DFT results

crystal, space group, system, theory, remark, electron affinity [eV], experimental value
Al2SeS, -, "neutral V_Se in a sheet, 36 atoms per supercell", DFT-LDA, doubtful, 4.55, -
Sc4AlN5, C2/m, "(110) surface, 8.8 Å film", SCAN, -, 2.32, -
tetragonal scheelite BiVO4, I41/a, "(001) facet, 11.6 Å thick", DFT (PBE), -, 5.09, -
rocksalt PbS, Fm-3m, "(001) facet, 14.6 Å thick", DFT (PBEsol), -, 3.63, PbS (Fm-3m): electron affinity 4.6 eV (300 K)